Computed values

crystal; case; functional; highest local vibrational mode (LVM) frequency with only this atom allowed to move [1/cm]; middle principal Einstein frequency of the atom with the rest of the lattice held fixed [1/cm]; Einstein wavenumber along the softest principal axis (all other atoms fixed) [1/cm]
ferroelectric orthorhombic HfO2; complex of interstitial O and Ti incorporated on the Hf sublattice, charge +2, at a 3-fold site of O, C1 symmetry, atom: the defect's O with the longer distance to its nearest O, with 1 O and 3 Hf as neighbours; r²SCAN; 687; 462; 388